Calculated properties

Task: estimate the r2SCAN result for Ga₃NiSc (No. 62).
Answer: average interband ε₂ between 800 and 2500 nm 36

Task: estimate the r²SCAN+rVV10 result for BBr₅La₄ (No. 12).
Answer: average interband ε₂ between 800 and 2500 nm 4.3

Task: estimate the r2SCAN result for OSb₂Sc₄ (No. 139).
Answer: average interband ε₂ between 800 and 2500 nm 26

Task: estimate the r2SCAN result for SnTbZn (No. 194).
Answer: average interband ε₂ between 800 and 2500 nm 18

Task: estimate the r2SCAN result for Al₂AuPd₂ (No. 127).
Answer: average interband ε₂ between 800 and 2500 nm 25

Task: estimate the r2SCAN result for Mg4Rh2GeSi (P-6m2).
Answer: average interband ε₂ between 800 and 2500 nm 17

Task: estimate the r2SCAN result for C₃SSe₃Y₈ (No. 166).
Answer: average interband ε₂ between 800 and 2500 nm 8.9

Task: estimate the r²SCAN+rVV10 result for Ba₂Pt₄Sb₃Sr (No. 115).
Answer: average interband ε₂ between 800 and 2500 nm 20

Q: What does r2SCAN give for La₂Ni₄P₃Sn (No. 115)?
A: The average interband ε₂ between 800 and 2500 nm is 24.

Q: What does r2SCAN give for Pd₅Pt₆Ti (No. 71)?
A: The average interband ε₂ between 800 and 2500 nm is 73.

Q: What does r2SCAN give for LaMgZn2Ga2 (P-3m1)?
A: The average interband ε₂ between 800 and 2500 nm is 27.

Q: What does r²SCAN+rVV10 give for SeSn₃Te₄Y₈ (No. 166)?
A: The average interband ε₂ between 800 and 2500 nm is 6.9.

Q: What does r2SCAN give for BCuPt₂ (No. 63)?
A: The average interband ε₂ between 800 and 2500 nm is 33.

Q: What does r2SCAN give for Au₂Ca₂In (No. 127)?
A: The average interband ε₂ between 800 and 2500 nm is 27.

Task: estimate the r2SCAN result for Mg₂Zn₉Zr (No. 166).
Answer: average interband ε₂ between 800 and 2500 nm 44

Q: What does r2SCAN give for Mo₆Se₈Sm (No. 148)?
A: The average interband ε₂ between 800 and 2500 nm is 3.8.

Task: estimate the r²SCAN+rVV10 result for Ca₂La₂NSb₂ (No. 139).
Answer: average interband ε₂ between 800 and 2500 nm 3.3

Q: What does r2SCAN give for MnPPd₄Pt (No. 123)?
A: The average interband ε₂ between 800 and 2500 nm is 31.

Q: What does r2SCAN give for C₂CoFeLa (No. 119)?
A: The average interband ε₂ between 800 and 2500 nm is 29.

Task: estimate the r2SCAN result for Al₃Ge₂Nb₃Ni (No. 189).
Answer: average interband ε₂ between 800 and 2500 nm 39

Task: estimate the r2SCAN result for BaNb₂O₆Ta₂ (No. 123).
Answer: average interband ε₂ between 800 and 2500 nm 5.7

Task: estimate the r2SCAN result for Au₅Pd₆Sb (No. 71).
Answer: average interband ε₂ between 800 and 2500 nm 39

Q: What does r2SCAN give for Pt₅SiZr (No. 123)?
A: The average interband ε₂ between 800 and 2500 nm is 16.

Task: estimate the r2SCAN result for GeS₂Sc₄ (No. 63).
Answer: average interband ε₂ between 800 and 2500 nm 25

Task: estimate the r2SCAN result for LuRuB2 (Pnma).
Answer: average interband ε₂ between 800 and 2500 nm 23

Task: estimate the r2SCAN result for Ag₂AuCu (No. 99).
Answer: average interband ε₂ between 800 and 2500 nm 12

Q: What does r2SCAN give for LaNRh (No. 131)?
A: The average interband ε₂ between 800 and 2500 nm is 22.

Task: estimate the r2SCAN result for Pd₆SbSr₂ (No. 12).
Answer: average interband ε₂ between 800 and 2500 nm 31

Task: estimate the r²SCAN+rVV10 result for GeSTe₂Y₄ (No. 10).
Answer: average interband ε₂ between 800 and 2500 nm 7.4

Task: estimate the r2SCAN result for AgCuPd₄ (No. 123).
Answer: average interband ε₂ between 800 and 2500 nm 38

Q: What does r2SCAN give for BIr₂Mg₂Sr (No. 123)?
A: The average interband ε₂ between 800 and 2500 nm is 14.

Task: estimate the r2SCAN result for InPd₄TiZn₂ (No. 123).
Answer: average interband ε₂ between 800 and 2500 nm 25